Calculated properties

v2-sregTM gives α-Ta2C (P-3m1) (under biaxial strain of -1.5% in the (10-10) plane) an average DOS within approximately ±0.2 eV of the Fermi level of 0.242 states/eV per atom.